DFT results

Formula  Space group  Functional  Result  experiment
CsFrAt₂  P4/mmm  r2SCAN meta-GGA  density ρ 5.974 g/cm3; mean nearest-neighbour distance 4.122 Å; average distance between Fr and its 8 nearest neighbours 4.122 Å; average distance between Cs and its 8 nearest neighbours 4.122 Å  -
scheelite-type sodium bismuth tungstate  I4̄  r2SCAN meta-GGA  density ρ 7.609 g/cm3; mean nearest-neighbour distance 1.902 Å; a 5.277 Å; c lattice constant 11.40 Å; average Na-site bond length (8 nearest neighbors) 2.499 Å  -
SiIn  Amm2  DFT (PBEsol)  density ρ 5.697 g/cm3; mean nearest-neighbour distance 2.618 Å; a 3.047 Å; cell length b 10.76 Å; c lattice constant 10.17 Å; average distance from the In site to its first coordination shell 2.984 Å  -
ZnBa₂  I4/mmm  r2SCAN meta-GGA  density ρ 4.305 g/cm3; mean nearest-neighbour distance 3.495 Å; a 4.149 Å; c lattice constant 15.24 Å; average Ba-site bond length (12 nearest neighbors) 4.069 Å  -
BaSrW2O8  I-4  r2SCAN meta-GGA  density ρ 6.327 g/cm3; mean nearest-neighbour distance 1.931 Å; a 5.545 Å; c lattice constant 12.30 Å; average distance between Ba and its 8 nearest neighbours 2.724 Å; average distance between Sr and its 8 nearest neighbours 2.648 Å  -
HfZrCr3Mo  R3m  r2SCAN meta-GGA  density ρ 9.232 g/cm3; mean nearest-neighbour distance 2.691 Å; a 5.086 Å; c lattice constant 12.57 Å; average distance between Cr and its 6 nearest neighbours 2.548 Å; average distance between Mo and its 6 nearest neighbours 2.558 Å  -
Li₃Au  Pm3̄m  r2SCAN meta-GGA  density ρ 5.848 g/cm3; mean nearest-neighbour distance 2.796 Å; a 3.954 Å; average Li-site bond length (12 nearest neighbors) 2.796 Å  -
Cu₂Lu₂Sr₂SeS₅  Cm  HSE06 hybrid DFT  density ρ 5.702 g/cm3; mean nearest-neighbour distance 2.518 Å; a 13.09 Å; cell length b 3.932 Å; c lattice constant 10.10 Å; β (conventional cell) 91.56 degrees  -
KPS₂  P3̄m1  HSE06 hybrid DFT  density ρ 2.640 g/cm3; mean nearest-neighbour distance 2.651 Å; a 3.659 Å; c lattice constant 7.281 Å; average P-site bond length (6 nearest neighbors) 2.487 Å  -
GaSrP  P3m1  r2SCAN meta-GGA  density ρ 4.266 g/cm3; mean nearest-neighbour distance 2.707 Å; a 4.031 Å; c lattice constant 5.210 Å; average P-site bond length (3 nearest neighbors) 2.535 Å  -
Ag₅Hf  P4/mmm  r2SCAN meta-GGA  density ρ 11.06 g/cm3; mean nearest-neighbour distance 2.900 Å; a 2.976 Å; c lattice constant 12.17 Å; average Hf-site bond length (12 nearest neighbors) 2.989 Å  -
sodium yttrium sulfide  R3̄m  r2SCAN meta-GGA  density ρ 3.236 g/cm3; mean nearest-neighbour distance 2.789 Å; a 3.973 Å; c lattice constant 19.82 Å; average Na-site bond length (6 nearest neighbors) 2.910 Å  a = 3.968, c = 19.89 Å (α-NaFeO2 type, X-ray diffraction)
GaNi₂IrB  P4/mmm  r2SCAN meta-GGA  density ρ 11.02 g/cm3; mean nearest-neighbour distance 2.090 Å; a 3.823 Å; c lattice constant 4.025 Å; average Ga-site bond length (12 nearest neighbors) 2.751 Å  -
Cd₂Ca₃Ba₅  P1  r2SCAN meta-GGA  density ρ 3.661 g/cm3; mean nearest-neighbour distance 3.455 Å; a 7.700 Å; cell length b 7.857 Å; c lattice constant 8.331 Å; average distance between Ca and its 2 nearest neighbours 3.407 Å  -
Ga₇P₃Bi₂Sb₂  R3m  r2SCAN meta-GGA  density ρ 5.701 g/cm3; mean nearest-neighbour distance 2.494 Å; a 4.175 Å; c lattice constant 71.90 Å; average Bi-site bond length (4 nearest neighbors) 2.670 Å  -
TaYSb  P4/nmm  r2SCAN meta-GGA  density ρ 9.357 g/cm3; mean nearest-neighbour distance 2.953 Å; a 4.130 Å; c lattice constant 8.149 Å; average Ta-site bond length (8 nearest neighbors) 2.913 Å  -